Computed values

1. rutile TiO₂ with 1 Ti replaced by Al and 1 by Ta in a supercell of 8 formula units, lowest-energy config. found, (110) film, 0% biaxial strain, SG Cm, ideal rutile axes a ≤ b, single-domain, 0 K, const. strain: DFT (LDA) (remark: the same calculation in r2SCAN+rVV10 missed its lab check; for one orientation of the dopants; the cell is polar, so this may be a frozen ferroelectric's response; undoped rutile TiO2 comes out much too soft) lowest principal static permittivity 81.4, middle principal static permittivity 92.0, highest principal static permittivity 143
2. rutile TiO₂ with 2 Ti replaced by Mg and 2 oxygen vacancies in a supercell of 8 formula units, energetically most favorable arrangement found, no external stress, P1 space group, axes of the rutile parent cell with a ≤ b, single-domain fixed-cell response at 0 K: DFT (LDA) (remark: the same calculation in r2SCAN+rVV10 missed its lab check; the rutile cell is probably only metastable; undoped rutile TiO2 comes out much too soft) lowest principal static permittivity 18.2, middle principal static permittivity 22.9, highest principal static permittivity 32.9
3. Ruddlesden-Popper Sr5Ti4O13, (001) film at +0.5% biaxial strain, space group Cc, the ideal Ruddlesden-Popper cell's axes a ≤ b, single domain at 0 K and fixed strain: DFT-PBEsol (remark: the same calculation in r2SCAN+rVV10 missed its lab check; functionals disagree on whether it's polar; the cell is polar, so this may be a frozen ferroelectric's response) lowest principal static permittivity 47.1, middle principal static permittivity 256, highest principal static permittivity 402
4. sulfur-alloyed rutile TiO₂ containing 1 S in place of O per 8 formula units, stress-free, space group Cm, the ideal rutile cell's axes a ≤ b, single domain at 0 K and fixed strain: DFT (LDA) (remark: the same calculation in r2SCAN+rVV10 missed its lab check; the cell is polar, so this may be a frozen ferroelectric's response; undoped rutile TiO2 comes out much too soft) lowest principal static permittivity 41.6, middle principal static permittivity 93.7, highest principal static permittivity 128
5. rutile-phase TiO₂ containing 1 Sc in place of Ti and 1 F in place of O per 16 formula units, most stable arrangement identified, unstressed, Cm (No. 8), ideal rutile frame with a ≤ b, mechanically clamped monodomain at 0 K: r2SCAN+rVV10 with PBEsol's Born charges and ε∞ (remark: this method missed its lab check; a very soft mode makes the permittivity uncertain along one axis; functionals disagree on how polar it is; the cell is polar, so this may be a frozen ferroelectric's response; undoped rutile TiO2 comes out much too soft) lowest principal static permittivity 239, middle principal static permittivity 540, highest principal static permittivity 620
6. Ge-substituted perovskite SrTiO₃ (1 Ge on Ti sites per 8 formula units), stress-free, space group R3, pseudocubic axes a ≤ b ≤ c, single domain at 0 K and fixed strain: DFT-PBEsol (remark: the same calculation in r2SCAN+rVV10 missed its lab check; a very soft mode makes the permittivity uncertain along one axis; functionals disagree over twofold along one direction; functionals disagree on whether it's polar; the cell is polar, so this may be a frozen ferroelectric's response; its symmetry isn't settled; omits the quantum motion that keeps real SrTiO3 non-polar) lowest principal static permittivity 1000, middle principal static permittivity 1000, highest principal static permittivity 1780
7. perovskite SrTiO₃ with 1 Bi and 1 Li both substituting for Sr per 4 formula units, minimum-energy configuration among those sampled, fully optimized, Pm symmetry, a ≤ b ≤ c in pseudocubic notation, monodomain, clamped-cell response at 0 K: r2SCAN+rVV10 with PBEsol's Born charges and ε∞ (remark: this method missed its lab check; the cell is polar, so this may be a frozen ferroelectric's response; omits the quantum motion that keeps real SrTiO3 non-polar) lowest principal static permittivity 25.5, middle principal static permittivity 72.3, highest principal static permittivity 79.2
8. RP-structured Ca₂ZrO₄, (001) film at 0% biaxial strain, space group Pbca, the ideal Ruddlesden-Popper cell's axes a ≤ b, single domain at 0 K and fixed strain: DFT (LDA) (remark: not checked against measurements) lowest principal static permittivity 15.0, middle principal static permittivity 23.0, highest principal static permittivity 24.2
9. rutile TiO₂ with 2 Y_Ti and 1 V_O per 8-f.u. cell, most stable configuration found, (101)-oriented film coherently strained on MoO₂, P1 symmetry, axes of the ideal rutile cell, monodomain, 0 K, fixed strain: DFT-PBEsol (remark: the same calculation in r2SCAN+rVV10 missed its lab check; undoped rutile TiO2 comes out much too soft) lowest principal static permittivity 14.2, middle principal static permittivity 43.7, highest principal static permittivity 45.6
10. a (001) superlattice of rutile TiO2 and SiO2, 1 and 1 cation planes in turn, stress-free, space group Cmmm, the ideal rutile cell's axes a ≤ b, single domain at 0 K and fixed strain: DFT-PBEsol (remark: the same calculation in r2SCAN+rVV10 missed its lab check; functionals disagree over twofold along one direction; undoped rutile TiO2 comes out much too soft) lowest principal static permittivity 20.7, middle principal static permittivity 34.1, highest principal static permittivity 415
11. rutile TiO₂ with 1 Ti replaced by La and 1 by Sb in a supercell of 8 formula units, energetically most favorable arrangement found, no external stress, C2 space group, axes of the rutile parent cell with a ≤ b, single-domain fixed-cell response at 0 K: r2SCAN+rVV10 with PBEsol's Born charges and ε∞ (remark: this method missed its lab check; the rutile cell is partly reconstructed; functionals give different forms of the rutile cell; the cell is polar, so this may be a frozen ferroelectric's response; undoped rutile TiO2 comes out much too soft) lowest principal static permittivity 21.3, middle principal static permittivity 38.8, highest principal static permittivity 51.9
12. SrTiO₃–BaTiO₃ perovskite superlattice with (001) orientation, 3 and 1 cation planes in turn, stress-free, space group Cm, pseudocubic axes a ≤ b, single domain at 0 K and fixed strain: r2SCAN+rVV10 with PBEsol's Born charges and ε∞ (remark: this method missed its lab check; functionals disagree over twofold along one direction; the cell is polar, so this may be a frozen ferroelectric's response; its symmetry isn't settled; omits the quantum motion that keeps real SrTiO3 non-polar) lowest principal static permittivity 101, middle principal static permittivity 217, highest principal static permittivity 275